Simulation summary

With HISS, we obtain for an O vacancy with added N near the interface of amorphous SiO2 on amorphous InGaZnO4 (model 2) (2.3 Å into the amorphous InGaZnO4 from interface 1) (remark: one site in one model; a metastable level in HSE06; the glass itself may hold the carrier; a nearby site is lower; a lower state of another sort isn't counted; includes a wider rearrangement of the stack; an unsure charge correction; the same calculation in HSE06 missed its lab check) a (+4/+3) charge transition level above the VBM of amorphous InGaZnO$_4$ of 2.80 eV.